First-principles data

Zn-doped Cu Σ5 (310)[001] symmetric tilt grain boundary (fcc), one impurity atom per 0.81 nm² | RPBE (remark: the same calculation in r2SCAN missed its lab check) | energy change on moving the solute from a substitutional site in bulk Cu to the most stable segregation site -0.17 eV